DFT results

Formula	Symmetry	Case	experimental value	Theory	Remark	Surface energy σ [J/m2]
HfOTe	P3m1, #156	(11-20) surface, 7.1 Å film	-	DFT (r2SCAN)	doubtful: it includes the strain energy of another functional's geometry	0.24
δ-dinickel silicide	-	(100) surface, 4.9 Å film	-	revPBE	doubtful: it includes the strain energy of another functional's geometry	1.87
beta-Si3N4	P63/m	(0001) surface, 7.3 Å film	Si3N4 (phase not stated): mean surface energy 1.8 J/m² (clean powder)	non-SCC DFTB (tight binding)	-	1.63
Fe2Ni	P-3m1, #164	(10-11) surface, 5.9 Å film	-	EAM (force field)	-	1.56
Ti3Ag	P6_3/mmc, #194	(0001) surface, 4.8 Å film	-	DFT-PBEsol	-	1.87
potassium triselenide	Cmc2_1, #36	(110) surface, 6.0 Å film	-	SevenNet-0 (machine-learned potential)	-	0.12
pyrite-type zinc diselenide	-	(110) surface, 6.6 Å film	-	PET-OMat-S (machine-learned potential)	-	0.32
In3GaAlP5	R3m, #160	(11-20) surface, 6.1 Å film	-	DFT (r2SCAN)	-	0.81
CoAuCuIn	F-43m	(110) surface, 6.4 Å film	-	DFT (LDA)	-	1.44
InGa4PSb4	Cm, #8	(010) surface, 8.6 Å film	-	SevenNet-0 (machine-learned potential)	-	0.35
ZrVSi	P4/nmm, #129	(100) surface, 7.4 Å film	-	PET-MAD-S 1.6 (machine-learned potential)	-	2.57
RuTeSe	Pmn2_1, #31	(010) surface, 18.5 Å film	-	r2SCAN+rVV10	-	1.34
ferruccite (NaBF4)	Cmcm	(001) surface, 13.7 Å film	-	CHGNet 0.3.0+D3(BJ) (machine-learned potential)	-	0.25
Ge2Si3C3Sn2	R3m, #160	(11-20) surface, 5.4 Å film	-	DFT (r2SCAN)	doubtful: it includes the strain energy of another functional's geometry	1.06
Pd4S	P-421c	(001) surface, 11.1 Å film	-	SevenNet-l3i5 (machine-learned potential)	-	1.04
rocksalt manganese(II) oxide	Fm-3m, #225	(001) surface, 10.8 Å film	-	optB88-vdW	not the ground state	0.97
ilmenite-type zinc metastannate	-	(0001) surface, 9.4 Å film	-	PET-OMAD-S (machine-learned potential)	-	0.46
MoFeAl	I4mm, #107	(100) surface, 7.1 Å film	-	DFT-PBE	doubtful: it includes the strain energy of another functional's geometry	3.07
beta-Cu2HgI4	I-42m	(101) surface, 5.6 Å film	-	DFT (LDA)	doubtful: it includes the strain energy of another functional's geometry	0.18
α-gallium oxide	-	(0001) surface, 11.2 Å film	-	DFT-PBE	doubtful: it includes the strain energy of another functional's geometry	1.02
Cu3SbSe4	I-42m	(100) surface, 5.6 Å film	-	DFT-PBEsol	-	0.54
Li2ZrF6	P-31m	(10-10) surface, 17.2 Å film	-	DFT (LDA)	doubtful: it includes the strain energy of another functional's geometry	0.54
D1a WNi4	-	(110) surface, 12.0 Å film	-	DFT-PBE	doubtful: it includes the strain energy of another functional's geometry	2.65
Mo2Pt3Pd	Pmm2	(110) surface, 9.0 Å film	-	DFT-PBE	doubtful: it includes the strain energy of another functional's geometry	2.01